## monoclinic Sc₂O₃, under uniaxial strain of -1.5% in the [001] direction
r²SCAN results
lowest zone-center optical phonon frequency (negative if imaginary): 122.9 1/cm
orientationally averaged electronic relative permittivity εr,∞: 4.626
directionally averaged long-wavelength refractive index: 2.151
measured: unstrained Sc2O3 (Ia-3): electronic permittivity = 4 (from n squared), refractive index = 1.994 (at 589 nm)

## tetragonal HfTi₂Ag₃ (space group #123), same cell size and shape as HfTi₂Zn₃
r²SCAN results
lowest zone-center optical phonon frequency (negative if imaginary): 93.90 1/cm

## monoclinic SnSe₂ (space group #4)
GGA-PBEsol results
lowest zone-center optical phonon frequency (negative if imaginary): 27.44 1/cm

## orthorhombic SiH₃I (space group #31), external pressure of 3 GPa
r2SCAN+D3(BJ) results
lowest zone-center optical phonon frequency (negative if imaginary): 55.68 1/cm

## orthorhombic In₅NP₃As (space group #44), under uniaxial strain of -1% in the [100] direction
GFN1-xTB (tight binding) results
lowest zone-center optical phonon frequency (negative if imaginary): 25.03 1/cm

## V3Re (space group P4/mmm)
HSE06 results
lowest zone-center optical phonon frequency (negative if imaginary): 141.7 1/cm

## orthorhombic ordered In₀.₂₅Al₀.₇₅P₀.₅As₀.₅ (space group #38), under uniaxial strain of +1.2% in the [100] direction
r²SCAN results
lowest zone-center optical phonon frequency (negative if imaginary): 59.68 1/cm
direction-averaged lattice contribution to the thermal conductivity at room temperature: 28.66 W/mK
κl,avg (300 K, no isotope scattering): 28.72 W/mK

## tetragonal ordered Ge₀.₂₅Si₀.₇₅ (space group #115)
r²SCAN results
lowest zone-center optical phonon frequency (negative if imaginary): 129.1 1/cm
basal-plane (⊥ c) lattice thermal conductivity at room temperature: 93.10 W/mK
measured: Ge0.25Si0.75 (alloy, amorphous): thermal conductivity = 0.76 W/(m K) (film, differential 3-omega)

## rhombohedral PbWF₆ (space group #148)
SevenNet-0 (machine-learned potential) results
lowest zone-center optical phonon frequency (negative if imaginary): 75.75 1/cm

## tetragonal Sc₄HfCd (space group #123)
PET-OMat-S (machine-learned potential) results
lowest zone-center optical phonon frequency (negative if imaginary): 56.81 1/cm

## tetragonal Zr₂MoAu (space group #123)
HSE06 results
lowest zone-center optical phonon frequency (negative if imaginary): 91.08 1/cm

## SiGeCl4 (space group Pmn21), +1% biaxial strain in the (100) plane
rVV10 results
lowest zone-center optical phonon frequency (negative if imaginary): 15.66 1/cm